Formula, Space group, Case, Method, First-inflection energy of the sulfur K absorption edge with the HSE06 hybrid functional [eV], HSE06 first-peak position in S 1s XAS [eV], Cross section σ at the first sulfur K-edge NEXAFS peak with the HSE06 hybrid functional [Mb], HSE06 S K-edge XANES main peak position [eV]
trifluorosulfonium tetrafluoroborate, R3m, "element: S, hole: whole", "HSE06, with a whole hole", 2476.1, 2476.6, 1.397, 2476.6